Calculated properties

With r²SCAN, we obtain for orthorhombic MgZnZr₂Rh₂ intermetallic [Imma] a density of 7.758 g/cm³, a mean distance to the nearest neighbour of 2.744 Å, a lattice constant a of 4.613 Å, a lattice constant b of 4.622 Å, a lattice constant c of 19.19 Å and a mean distance from Mg to its 14 nearest neighbours of 2.936 Å.
With r²SCAN, we obtain for triclinic ZnScAlSSe₃ [P1] a volume of 25.6 Å³/atom.
Calculations on monoclinic Sr₄MgAsP₇ [Cm] with PBEsol (remark: doubtful) yield a mean electronic relative permittivity of 9.700 and a long-wavelength refractive index (mean over directions) of 3.115.
Calculations on YScAlN3 [P3m1] (+1.6% uniaxial strain along [1-100]) with LC-ωPBE yield a calculated smallest direct gap of 7.693 eV.